Computed values

- AlAsCdGe3SSi3 (#160): DFT-r2SCAN formation energy -0.2 eV/atom
- YOI (Pnma): r2SCAN+rVV10 formation energy -2.9 eV/atom
- ScSiTe3 (R-3): HSE06+D3 formation energy -0.8 eV/atom
- Cu3GeO4 (P2/m): r2SCANh formation energy -1.1 eV/atom